Simulation summary

Task: estimate the PET-MAD-S 1.6 (machine-learned potential) result for the point defect Mg_Al in beta1-Cu3Al [Fm-3m] (sublattice concentration 1/8).
Answer: substitution energy 0.6 eV

Task: estimate the PET-OMAD-S (machine-learned potential) result for the point defect As_Si (site 1 of 2) in orthorhombic SrCaAuSi3 [Fmmm] (sublattice concentration 1/12).
Answer: substitution energy -0.1 eV

Task: estimate the DFT-PBEsol result for the point defect Te_Ni in Ni2SiO4 spinel (sublattice concentration 1/8).
Answer: substitution energy 3.0 eV

Task: estimate the DFT-PBEsol result for the point defect Hg_Ga (site 2 of 2) in rhombohedral In3Ga2As4Sb [R3m] (sublattice concentration 1/8) (remark: doubtful).
Answer: substitution energy 0.9 eV

Q: What does DFT-HSE06 give for Mg substituting for In in CsCl-type RhIn [Pm-3m] (1 in 16)?
A: The substitution energy is -0.8 eV.

Q: What does PET-OMAD-S (machine-learned potential) give for the point defect Si_Ga in tetragonal In2GaP2As [I-4m2] (sublattice concentration 1/5)?
A: The substitution energy is 0.6 eV.

Task: estimate the r2SCAN+D3(BJ)-ATM result for the point defect O_N in cubic Ti7GaN2 [Fm-3m] (sublattice concentration 1/8).
Answer: substitution energy -1.7 eV

Q: What does PET-OMAD-S+D3(BJ) (machine-learned potential) give for the point defect In_Hg (site 2 of 2) in tetragonal CdHg3Te4 [P-4m2] (sublattice concentration 1/12)?
A: The substitution energy is -0.3 eV.

Q: What does r2SCAN+D4 give for the point defect Cu_Ag (10-fold site) in triclinic SrAg8Ga4 [P-1] (sublattice concentration 1/16) (remark: doubtful: it includes the strain energy of another functional's geometry)?
A: The substitution energy is 0.1 eV.

Q: What does optB88-vdW give for Sb substituting for Sn (next to 4 Hf, 4 Nb and 1 Zr) in HfZrNb2Sn2 [I4mm] (1 in 10) (remark: doubtful: it includes the strain energy of another functional's geometry)?
A: The substitution energy is -0.5 eV.

Q: What does TPSS give for the point defect Fe_Rh in cubic V6RhPt [Pm-3] (sublattice concentration 1/4) (remark: doubtful: it includes the strain energy of another functional's geometry)?
A: The substitution energy is 0.5 eV.

Task: estimate the DFT-PBEsol result for the point defect Sr_Ba in rhombohedral Ba3Cr2S6 [R-3c] (sublattice concentration 1/12) (remark: not the ground state).
Answer: substitution energy 0.2 eV

Task: estimate the DFT-HSE06 result for the point defect In_Ga in tetragonal CaZn3Ga [I4mm] (sublattice concentration 1/5).
Answer: substitution energy 0.3 eV

Task: estimate the DFT-r2SCAN result for the point defect Si_C (next to 2 Nb, 3 Ta and 1 Ti) in triclinic Ta3Nb2TiC6 [P-1] (sublattice concentration 1/12).
Answer: substitution energy 3.7 eV

Q: What does r2SCAN+D3(BJ) give for Hg substituting for In in MgAg2InF7 [Imma] (1 in 4)?
A: The substitution energy is 5.1 eV.

Q: What does r2SCAN+D3(BJ)-ATM give for a vanadium-on-Re substitution in monoclinic SrReO3 [C2/m] (sublattice concentration 1/6)?
A: The substitution energy is -1.6 eV.

Task: estimate the DFT-HSE06 result for the point defect Nb_In in D019 Ti3In [P6_3/mmc] (sublattice concentration 1/6).
Answer: substitution energy 1.1 eV

Q: What does DFT-r2SCAN give for S substituting for O (1-fold site) in RbInMo2O8 [P-3m1] (1 in 24)?
A: The substitution energy is 2.0 eV.

Q: What does r2SCAN+D4 give for the point defect As_Te (site 1 of 2) in rhombohedral CsLaTe2 [R3m] (sublattice concentration 1/14)?
A: The substitution energy is 2.4 eV.

Q: What does DFT (LDA) give for the point defect Al_Pb in tetragonal Pb2CdS2Se [I4/mmm] (sublattice concentration 1/10) (remark: doubtful: it includes the strain energy of another functional's geometry)?
A: The substitution energy is -0.5 eV.

Task: estimate the PET-MAD-S 1.6 (machine-learned potential) result for the point defect As_Ru in Ru (sublattice concentration 1/36).
Answer: substitution energy 0.2 eV

Task: estimate the DFT-PBEsol result for S substituting for O (site 3 of 4) in Bi2Fe4O9 [Pbam] (1 in 18) (remark: not the ground state; doubtful: the cells may be in different spin or electronic states, so their differences needn't come from the stated change).
Answer: substitution energy 2.8 eV

Q: What does DFT-PBEsol give for the point defect Ni_Cu in orthorhombic Pd5Cu2Sb [Fmmm] (sublattice concentration 1/8)?
A: The substitution energy is 0.6 eV.

Task: estimate the DFT-r2SCAN result for the point defect Ag_Zn in chalcopyrite ZnGeP2 [I-42d] (sublattice concentration 1/10).
Answer: substitution energy 1.8 eV